DFT results

An O atom (bonded to 4 Ga; to 3 Ga without the defect; 3.19 Å from the defect) at an O vacancy holding one H (charge -1; as H on metal; the missing O was bonded to 2 Ga; nearest metals Ga at 1.4 Å, Ga at 1.7 Å, Ga at 2.6 Å, In at 2.9 Å and In at 3.5 Å) in amorphous ternary oxide containing indium and gallium in a mole ratio of 1 to 2 was studied in DFT (r2SCAN) (remark: not checked against measurements; a learned potential made the glass; metals trap two of the electrons, and in HSE06 such forms are almost never as stable as charge +1; without the cell's charged background, about 0.2 eV higher per unit of positive charge; with the core hole its sign may differ), where its O 1s XPS binding energy shift (initial-state approximation) referenced to the mean of all O sites in the defect-free film equals -0.09 eV and its O 1s BE shift (initial state only, same atom, defective minus pristine) equals -0.24 eV. An O atom (bonded to 2 In and 2 Zn; 2.47 Å from the defect) at interstitial H (charge -1; as H on metal; nearest metals Ga at 1.6 Å, Zn at 1.9 Å, Zn at 3.1 Å, In at 3.2 Å and In at 3.3 Å) in amorphous mixed oxide of indium, gallium and zinc in the atomic proportions 2:1:3 was studied in DFT (r2SCAN) (remark: not checked against measurements; a learned potential made the glass; usually not the lowest form at this charge; includes a lasting rearrangement of the glass; without the cell's charged background, about 0.2 eV higher per unit of positive charge; with the core hole its sign may differ), where its O 1s XPS binding energy shift (initial-state approximation) referenced to the mean of all O sites in the defect-free film equals 0.18 eV and its O 1s BE shift (initial state only, same atom, defective minus pristine) equals -0.19 eV. An O atom (bonded to 2 In and 2 Zn; 2.88 Å from the defect) at an O vacancy (charge 0; the missing O was bonded to 4 Zn; nearest metals Zn at 1.6 Å, Zn at 1.7 Å, Zn at 1.8 Å, Zn at 2.4 Å and Zn at 3.4 Å) in amorphous In-Zn oxide (In:Zn = 1:2) was studied in DFT (r2SCAN) (remark: not checked against measurements; a learned potential made the glass; with the core hole its sign may differ), where its O 1s XPS binding energy shift (initial-state approximation) referenced to the mean of all O sites in the defect-free film equals 0.02 eV and its O 1s BE shift (initial state only, same atom, defective minus pristine) equals -0.02 eV. An O atom (bonded to 1 In and 2 Ga; to 1 In and 3 Ga without the defect; 3.75 Å from the defect) at an O vacancy holding two H (charge +2; as one H on metal and a hydroxyl; the missing O was bonded to 3 In and 1 Ga; nearest metals In at 2.0 Å, In at 2.2 Å, Ga at 2.4 Å, In at 2.8 Å and In at 3.8 Å) in amorphous ternary oxide containing indium and gallium in a mole ratio of 1 to 1 was studied in DFT (r2SCAN) (remark: not checked against measurements; a learned potential made the glass; without the cell's charged background, about 0.2 eV higher per unit of positive charge; with the core hole its sign may differ), where its O 1s XPS binding energy shift (initial-state approximation) referenced to the mean of all O sites in the defect-free film equals -0.07 eV and its O 1s BE shift (initial state only, same atom, defective minus pristine) equals 0.18 eV. An O atom (bonded to 4 In; 2.32 Å from the defect) at an O vacancy (charge +2; the missing O was bonded to 4 In; nearest metals In at 1.8 Å, In at 2.4 Å, In at 2.9 Å, In at 3.0 Å and Zn at 3.2 Å) in amorphous In-Zn oxide (In:Zn = 5:1) was studied in DFT (r2SCAN) (remark: not checked against measurements; a learned potential made the glass; without the cell's charged background, about 0.2 eV higher per unit of positive charge; with the core hole its sign may differ), where its O 1s XPS binding energy shift (initial-state approximation) referenced to the mean of all O sites in the defect-free film equals 0.32 eV and its O 1s BE shift (initial state only, same atom, defective minus pristine) equals 0.21 eV. Within DFT (r2SCAN), an O atom (bonded to 3 Ga; 3.58 Å from the defect) at an O vacancy (charge 0; the missing O was bonded to 3 Ga; nearest metals Ga at 1.5 Å, Ga at 1.7 Å, Ga at 1.9 Å, Ga at 3.6 Å and Ga at 3.6 Å) in amorphous In-Ga oxide (In:Ga = 1:5) (remark: not checked against measurements; a learned potential made the glass; with the core hole its sign may differ) is found to have an O 1s XPS binding energy shift (initial-state approximation) referenced to the mean of all O sites in the defect-free film of 0.27 eV and an O 1s BE shift (initial state only, same atom, defective minus pristine) of -0.01 eV. An O atom (bonded to 3 In and 1 Zn; 3.87 Å from the defect) at an O vacancy holding two H (charge +2; as one H on metal and a hydroxyl; the missing O was bonded to 2 In and 2 Zn; nearest metals Zn at 1.9 Å, Zn at 1.9 Å, In at 2.6 Å, In at 2.9 Å and Zn at 3.3 Å) in amorphous ternary oxide containing indium and zinc in a mole ratio of 1 to 5 was studied in DFT (r2SCAN) (remark: not checked against measurements; a learned potential made the glass; without the cell's charged background, about 0.2 eV higher per unit of positive charge; with the core hole its sign may differ), where its O 1s XPS binding energy shift (initial-state approximation) referenced to the mean of all O sites in the defect-free film equals 0.19 eV and its O 1s BE shift (initial state only, same atom, defective minus pristine) equals 0.07 eV. Within DFT (r2SCAN), an O atom (neighbours Ga at 1.89 Å (which has 4 O), Ga at 1.92 Å (5 O), Zn at 1.92 Å (4 O); H at 2.25 Å; 2.25 Å from the defect) at interstitial H (charge -1; as H on metal; nearest metals Ga at 1.6 Å, Ga at 1.7 Å, Ga at 2.8 Å, Ga at 3.0 Å and Ga at 3.1 Å) in amorphous ternary oxide containing gallium and zinc in a mole ratio of 5 to 1 (remark: not checked against measurements; a learned potential made the glass; usually not the lowest form at this charge; without the cell's charged background, about 0.2 eV higher per unit of positive charge; with the core hole its sign may differ) is found to have an O 1s XPS binding energy shift (initial-state approximation) referenced to the mean of all O sites in the defect-free film of -0.79 eV and an O 1s BE shift (initial state only, same atom, defective minus pristine) of -0.66 eV. An O atom (neighbours Ga at 1.91 Å (which has 4 O), Ga at 1.92 Å (4 O), Ga at 1.98 Å (4 O); 2.19 Å from the defect) at an O vacancy (charge +2; the missing O was bonded to 3 Ga; nearest metals Ga at 1.8 Å, Ga at 1.8 Å, Ga at 2.3 Å, Zn at 3.3 Å and Zn at 3.4 Å) in amorphous ternary oxide containing gallium and zinc in a mole ratio of 1 to 1 was studied in DFT (r2SCAN) (remark: not checked against measurements; a learned potential made the glass; includes a lasting rearrangement of the glass; without the cell's charged background, about 0.2 eV higher per unit of positive charge; with the core hole its sign may differ), where its O 1s XPS binding energy shift (initial-state approximation) referenced to the mean of all O sites in the defect-free film equals 1.07 eV and its O 1s BE shift (initial state only, same atom, defective minus pristine) equals 0.90 eV. Within DFT (r2SCAN), an O atom (bonded to 2 Ga and 1 Zn; 3.41 Å from the defect) at an O vacancy with one H 3.5 Å away (charge -1; as H on metal; the missing O was bonded to 1 In and 3 Zn; the metals nearest to the vacant site are In at 1.6 Å, In at 1.8 Å, Zn at 2.0 Å, Zn at 3.6 Å and In at 3.9 Å) in amorphous InGaZnO4 quenched at 270 K/ps (remark: not checked against measurements; a learned potential made the glass; metals trap two of the electrons, and in HSE06 such forms are almost never as stable as charge +1; includes a lasting rearrangement of the glass; without the cell's charged background, about 0.2 eV higher per unit of positive charge; with the core hole its sign may differ) is found to have an O 1s XPS binding energy shift (initial-state approximation) referenced to the mean of all O sites in the defect-free film of -0.40 eV and an O 1s BE shift (initial state only, same atom, defective minus pristine) of -0.02 eV. Within DFT (r2SCAN), an O atom (bonded to 3 Ga; 2.80 Å from the defect) at an O vacancy with one H 2.9 Å away (charge -1; as H on metal; the missing O was bonded to 1 In and 2 Ga; the metals nearest to the vacant site are Ga at 1.4 Å, Ga at 1.6 Å, In at 2.2 Å, Ga at 2.8 Å and Ga at 3.5 Å) in amorphous In-Ga-Zn oxide (In:Ga:Zn = 2:3:1) (remark: not checked against measurements; a learned potential made the glass; metals trap two of the electrons, and in HSE06 such forms are almost never as stable as charge +1; without the cell's charged background, about 0.2 eV higher per unit of positive charge; with the core hole its sign may differ) is found to have an O 1s XPS binding energy shift (initial-state approximation) referenced to the mean of all O sites in the defect-free film of 0.24 eV and an O 1s BE shift (initial state only, same atom, defective minus pristine) of -0.05 eV. Within DFT (r2SCAN), an O atom (neighbours Zn at 1.96 Å (which has 4 O), Zn at 1.97 Å (4 O), Zn at 2.02 Å (4 O), Zn at 2.07 Å (4 O)) in amorphous ternary oxide containing gallium and zinc in a mole ratio of 1 to 5 (no defects, quench #4) (remark: not checked against measurements; a learned potential made the glass) is found to have an O 1s XPS binding energy shift (initial-state approximation) referenced to the mean of all O sites in the defect-free film of 0.01 eV. Within DFT (r2SCAN), an O atom (bonded to 4 Zn; 3.40 Å from the defect) at an O vacancy with one H 3.8 Å away (charge -1; as H on metal; the missing O was bonded to 2 Ga and 1 Zn; the metals nearest to the vacant site are Zn at 1.7 Å, Ga at 1.8 Å, Zn at 2.1 Å, Zn at 2.4 Å and Zn at 2.8 Å) in amorphous ternary oxide containing gallium and zinc in a mole ratio of 1 to 2 (remark: not checked against measurements; a learned potential made the glass; metals trap two of the electrons, and in HSE06 such forms are almost never as stable as charge +1; without the cell's charged background, about 0.2 eV higher per unit of positive charge; with the core hole its sign may differ) is found to have an O 1s XPS binding energy shift (initial-state approximation) referenced to the mean of all O sites in the defect-free film of 0.17 eV and an O 1s BE shift (initial state only, same atom, defective minus pristine) of -0.04 eV. Within DFT (r2SCAN), an O atom (bonded to 1 In, 2 Ga and 1 Zn; 3.56 Å from the defect) at interstitial H (charge +1; as a hydroxyl; nearest metals Ga at 2.3 Å, In at 2.6 Å, Ga at 2.8 Å, Ga at 2.8 Å and Ga at 2.9 Å) in amorphous mixed oxide of indium, gallium and zinc in the atomic proportions 1:2:1 (remark: not checked against measurements; a learned potential made the glass; without the cell's charged background, about 0.2 eV higher per unit of positive charge; with the core hole its sign may differ) is found to have an O 1s XPS binding energy shift (initial-state approximation) referenced to the mean of all O sites in the defect-free film of 0.53 eV and an O 1s BE shift (initial state only, same atom, defective minus pristine) of 0.05 eV. An O atom (bonded to 1 Ga and 3 Zn; 3.17 Å from the defect) at an O vacancy (charge +2; the missing O was bonded to 2 Ga and 1 Zn; nearest metals Zn at 1.8 Å, Ga at 2.1 Å, Ga at 2.6 Å, Zn at 3.0 Å and Ga at 3.3 Å) in amorphous ternary oxide containing gallium and zinc in a mole ratio of 2 to 1 was studied in DFT (r2SCAN) (remark: not checked against measurements; a learned potential made the glass; without the cell's charged background, about 0.2 eV higher per unit of positive charge; with the core hole its sign may differ), where its O 1s XPS binding energy shift (initial-state approximation) referenced to the mean of all O sites in the defect-free film equals 0.55 eV and its O 1s BE shift (initial state only, same atom, defective minus pristine) equals 0.14 eV. An O atom (bonded to 2 In and 1 Ga; 3.20 Å from the defect) at an O vacancy with one H 3.5 Å away (charge -1; as H on metal; the missing O was bonded to 2 In and 1 Ga; the metals nearest to the vacant site are In at 1.7 Å, In at 1.8 Å, In at 2.1 Å, In at 3.0 Å and In at 3.6 Å) in amorphous In-Ga-Zn oxide (In:Ga:Zn = 4:1:1) was studied in DFT (r2SCAN) (remark: not checked against measurements; a learned potential made the glass; it may ionize in a larger cell; metals trap two of the electrons, and in HSE06 such forms are almost never as stable as charge +1; without the cell's charged background, about 0.2 eV higher per unit of positive charge; with the core hole its sign may differ), where its O 1s XPS binding energy shift (initial-state approximation) referenced to the mean of all O sites in the defect-free film equals -0.28 eV and its O 1s BE shift (initial state only, same atom, defective minus pristine) equals 0.05 eV.